Calculated properties

Crystal	Symmetry	Case	Method	Remark	Result
non-crystalline In–Ga–Zn oxide with [In]:[Ga]:[Zn] = 2:3:1	-	In atom (neighbours O at 2.16, 2.17, 2.20, 2.24, 2.37 and 2.46 Å; nearest metal In at 3.08 Å; 5.22 Å from the defect) at an O vacancy (charge +1; the missing O was bonded to 2 In and 2 Ga; nearest metals Ga at 1.9 Å, In at 2.0 Å, In at 2.6 Å, Ga at 2.7 Å and Zn at 3.0 Å)	DFT (r2SCAN)	not checked against measurements; a learned potential made the glass; this method's Ga and In couplings were 30 to 70% too small in two measured radicals; the isotropic part lacks core polarization; this form is never the stable one in HSE06	¹¹⁵In isotropic hyperfine coupling constant 36.0 MHz; weakest principal hyperfine coupling to the indium-115 nucleus 35.3 MHz; principal ¹¹⁵In hyperfine coupling constant of intermediate magnitude 35.4 MHz; principal hyperfine parameter Aii of ¹¹⁵In (largest in magnitude) 37.5 MHz
clean α-Al2O3(0001)	-	surface O atom (bonded to 3 Al, and to Si of the adsorbate; 0.1 Å above the adsorbate-free surface's top heavy atom) beside the adsorbed product of the step SiMe3(NMe2) → SiMe3* + NMe2*, coverage 0.73 per nm²	r2SCAN+rVV10	the product may have lower forms	shortest O–Al bond length 1.83 Å; d_max(O–Al) 2.17 Å; O(surface)-Si(adsorbate) bond distance 1.77 Å
non-crystalline SiO2 with 4.1 surface OH groups per square nanometer	-	MoO2Cl2 adsorbed on a full inhibitor layer of (3-aminopropyl)triethoxysilane (bound by APTES + H* → SiC7H18NO2* + C2H6O; 1.4 per nm²), 1.45 nm² cell, gas at 10 Pa	transition-state theory on r2SCAN+rVV10	not checked against measurements; one patch of a glass that a learned potential made; the slab has a lower form; with estimated vibrations	common logarithm of the fraction of sites occupied by the intact molecule at equilibrium at 400 °C, disregarding reactions -7.4
ZnInGaO4 (indium gallium zinc oxide)	R3m, No. 160	tungsten atom occupying an indium lattice site (WIn)	hybrid DFT (HSE06)	-	0–0 transition energy for hole capture starting from charge state +2 1.91 eV; reorganisation energy λ for hole capture by a centre of charge +2 0.92 eV; mean phonon energy of the q → q + 1 hole-capture transition with q = +2 73 meV; HR factor S, lower limit (h⁺ capture, charge state +2) 12.5; classical hole capture barrier from the configuration coordinate diagram (initial charge +2) 0.27 eV; PL band maximum ħω_max for radiative capture of a VBM hole in charge state +2 0.99 eV
non-crystalline In–Ga–Zn oxide with [In]:[Ga]:[Zn] = 3:1:1	-	O atom (bonded to 4 In; 3.11 Å from the defect) at an O vacancy holding one H (charge +1; as H on metal; the missing O was bonded to 1 In and 3 Zn; nearest metals In at 2.0 Å, Zn at 2.1 Å, Zn at 2.2 Å, Zn at 2.7 Å and Zn at 3.2 Å)	LAK on r2SCAN geometries	such values missed their lab check; a learned potential made the glass; the sign means little, as η is near 1	nuclear quadrupole coupling constant C_Q of ¹⁷O 2.38 MHz
the reaction SiI* → I* + Si* on Cu(111)	-	-	harmonic transition-state theory on r2SCAN+rVV10//rev-vdW-DF2	the same calculation in rev-vdW-DF2 missed its lab check on barriers; the saddle is mainly another motion than the bond's breaking	log10 k_fwd (s⁻¹) at 200 °C 10.1; log10 k_fwd (s⁻¹) at 300 °C 10.5; log10 k_fwd (s⁻¹) at 400 °C 10.8; log10 kb (s⁻¹ per site, unit coverages) at 300 °C 6.5
AlHF2 adsorbate on Al3Ti(110), Al-terminated	-	-	rev-vdW-DF2	-	adsorption-induced change in zero-point energy 0.02 eV; net adsorbate charge (Bader partitioning of the electron density) -1.06 e; ΔΦ_ads at an area of 1.4 nm² per adsorbate 0.33 eV; upper end of the adsorbate's harmonic vibrational spectrum 1841 cm⁻¹
initially bare Ir(100), after adsorbing 10.2 H per nm²	-	1.18 nm² cell	rev-vdW-DF2//r2SCAN+rVV10	r2SCAN+rVV10 missed its lab check on level shifts	E_vac − EF 5.69 eV; change in work function from the unmodified surface -0.12 eV
amorphous indium-zinc oxide (5:1 In:Zn)	-	O atom (neighbours In at 2.13 Å (which has 4 O), In at 2.13 Å (5 O), In at 2.30 Å (4 O), In at 2.45 Å (6 O); 2.48 Å from the defect) at an O vacancy (charge +1; the missing O was bonded to 3 In and 1 Zn; nearest metals In at 1.7 Å, Zn at 2.4 Å, In at 2.7 Å, In at 2.9 Å and In at 2.9 Å)	HSE06 on r2SCAN geometries	a learned potential made the glass; it may ionize in a larger cell; this form is never the stable one in HSE06	integrated s spin density within the atom's PAW sphere 0.013 electrons; α minus β p-electron population in the atom's PAW sphere 0.048 electrons
β-Si3N4(0001) with 6.0 NH2/nm² and 6.0 NH/nm²	-	band of the C-H stretch of CH3 bonded to N (the 2nd highest in wavenumber of 3 such; 3 modes per cell) at the reacting site after the step N-H* + SiMe2(NMe2)2 → N-SiMe(NMe2)2* + CH4, 1.5 nm² cell	DFT-PBEsol	the product may have lower forms	average interatomic distance in the bonds that stretch 1.111 Å
one Co atom on unsupported monolayer h-BN with a hole formed by removing one N and its three neighbours, its 6 rim atoms each bonded to one H	-	where it lands	r2SCAN+rVV10	this method missed its lab check	atom-to-midplane distance of the sheet 1.76 Å
hydrolysis of the Si–O bond of Si(OH)3-OH in aqueous solution	-	3 further explicit waters, in pure water, an alternative to the lowest path found, associative path	DLPNO-CCSD(T)/CBS//B3LYP-D4 plus ωB97M-V/SMD solvation	this method missed its lab check	Gibbs free energy barrier at 25 °C (largest rise from the reactants or any preceding minimum) 101.6 kJ/mol
bare W(110) versus amorphous SiO2 with 4.1 OH per nm²	-	initial uptake of (1,3-cyclohexadiene)(p-cymene)ruthenium with no inhibitor, precursor at 10 Pa	transition-state theory on rev-vdW-DF2//r2SCAN+rVV10 (no better than guessing on published processes)	this method missed its lab check on sticking probabilities; first steps on ideal surfaces, not a film's selectivity; one patch of a glass that a learned potential made; the limits are for a further step that takes 1 s or no time; the slab has a lower form; this approach missed its lab check on selectivity; uptake on SiO2 may be too low; uptake on W(110) may be too high	lower limit of log_10[R_uptake(W(110))/R_uptake(SiO2)] at 150 °C 3.1; lower limit of log_10[R_uptake(W(110))/R_uptake(SiO2)] at 250 °C 3.9; lower limit of log_10[R_uptake(W(110))/R_uptake(SiO2)] at 350 °C 4.4; upper limit of log10(R_W(110)/R_SiO2) for uptake at 150 °C 9.8; upper limit of log10(R_W(110)/R_SiO2) for uptake at 250 °C 11.8; upper limit of log10(R_W(110)/R_SiO2) for uptake at 350 °C 12.4
C at the Σ5 (210)[001] symmetric tilt grain boundary in fcc Rh	-	one solute atom per 0.81 nm²	RPBE	only its sign in r2SCAN was checked against measurements	Δ(2γ_int) per solute atom in the Rice-Wang model, solute at its most stable site on either fracture surface (negative = embrittling) -0.27 eV
hydrogen outdiffusion at the ruthenium (0001) surface	-	the most weakly bound atom of an adsorbed layer of 10.5 H atoms/nm² (6 per cell), with the others left on the surface, from its most stable site 2.15 to 4.3 Å deep to that up to 2.15 Å deep	r2SCAN+rVV10 on rescaled rev-vdW-DF2 geometries	not checked against measurements	Ea (overall, without ZPE) 0.68 eV
clean Si0.5Ge0.5(001)-2×1	-	band of the Si-H stretch of SiH bonded to two Ge and Si (one mode per cell) at the reacting site after the step GeH4(g) → GeH3* + H* (at the two atoms of one dimer (bare Si and bare Si)), 2.5 nm² cell	DFT-PBEsol	not checked against measurements; the product may have lower forms	absolute IR intensity A per cell (E-field perpendicular to the surface) 15 km/mol